* Ni2Si (Pnma), (013) surface, no spin: r2SCAN meta-GGA surface energy 1.92 J/m2